PBEsol predicts that a C_N center (site 2 of 8) in ScInN2 (R3m) (1 in every 24 substituted) has an energy of substitution of 3.98 eV.
PBEsol predicts that the (110) MgZrRhZn surface (F-43m) (film 6.8 angstroms in thickness) has a work function of 3.98 eV.
PBEsol predicts that the (100) BaMgBiH surface (P4/nmm) (film 4.7 angstroms in thickness) has an ionization potential (IP) of 3.20 eV.
PBEsol gives Ti15Te10Br2 (P-1) (dopants far apart) a density of states N(E) averaged over approximately EF ± 0.4 eV of 0.753 states/eV per atom and a pair association energy (negative favors association) of -0.015 eV.
HSE06 predicts that the (100) surface of Cs2NbSeCl5 (I4mm) (14.6 Å film) has an E_vac − E_CBM of 4.18 eV.
HSE06 gives a Ru_Fe center in Fe2PtNi (I4/mmm) (1 in every 16 substituted) (remark: doubtful: the cells may be in different spin or electronic states, so their differences needn't come from the stated change) a density of states N(E) averaged over approximately EF ± 0.4 eV of 0.333 states/eV per atom, a DOS spin polarization near EF of -35.51 % and a maximum atom-resolved spin moment of 3.423 Bohr magnetons.
N12 gives the (010) SrZrSe3 surface (Pnma) (film 3.9 angstroms in thickness) an E_vac − E_CBM of 4.19 eV.
PET-OMat-S (machine-learned potential) gives N substituting for Se in Pd3Se (Cmcm) (1 in 8) an energy of substitution of 2.46 eV.
WC gives the (10-10) HfMoAs surface (P-62m) (film 18.3 angstroms in thickness) (remark: doubtful: it includes the strain energy of another functional's geometry) a surface formation energy of 2.28 J m-2.
HSE06 gives a nanosheet of TlCuSe (P4/nmm) (1L) an ionization potential (IP) of 3.39 eV.
PBEsol gives Ti2Rh4Ni2B (I4/mmm) a minimum optical phonon frequency ω_min at the Γ point (imaginary modes negative) of 80.33 cm-1.
PBEsol predicts that the (10-10) WCo surface (R-3m) (film 3.9 angstroms in thickness) has a work function of 4.67 eV.
PBEsol predicts that the (100) SrRuP surface (P4/nmm) (film 8.0 angstroms in thickness) has a work function of 3.44 eV.
HSE06 gives Sc2PdZn6 (C2/m) a theoretical band gap of 0.00 eV.
r2SCAN+rVV10 gives the (100) La2Ni2Sn surface (P4/mbm) (film 3.7 angstroms in thickness) a density of states N(E) averaged over approximately EF ± 0.2 eV of 0.908 states/eV per atom.
vdW-DF3-opt1 gives NbAl8 (C2/m) (closely spaced dopants) (remark: doubtful: it includes the strain energy of another functional's geometry) a pair association energy (negative favors association) of 0.239 eV.
r2SCAN predicts that a neutral Va_Al center (site 1 of 6) in PtNi2Cu3Al6 (P4mm) (48-atom cell, chemical potentials of the pure elements) has a ΔEf of 1.93 eV.
r2SCAN gives a S_N center (4-fold site) in Nb4N5 (I4/m) (1 in every 20 substituted) a length of lattice vector a of 6.976 Å, a lattice parameter c of 4.280 Å, an average nearest-neighbor distance at the 4-coordinate dopant site of 2.371 Å and a volumetric strain based on volume per atom of 2.820 %.
PBEsol gives Ag2CuAlTe4 (C2) a density of states N(E) averaged over approximately EF ± 0.4 eV of 0.561 states/eV per atom.
PBEsol predicts that Ta2AuAl (I4/mmm) has a c13 of 141.7 GPa, a c33 of 289.1 GPa, a c44 of 118.9 GPa and a ν_VRH of 0.372.
HSE06 gives the (110) MnFe2PtNi2 surface (P4mm) (film 3.7 angstroms in thickness) (remark: not the ground state) a theoretical band gap of 0.00 eV.
r2SCAN gives the (001) NaCl-type CeO surface (film 7.4 angstroms in thickness) a density of states N(E) averaged over approximately EF ± 0.2 eV of 2.000 states/eV per atom.
HSE06 gives a (001) surface slab of MgTaGe (approximately 14 Å thick, indexed in the unit cell of the ordered structure) a theoretical band gap of 0.00 eV.
sX-LDA gives the (11-20) BaSrBiAt surface (R3m) (film 10.0 angstroms in thickness) an E_vac − E_CBM of 2.94 eV.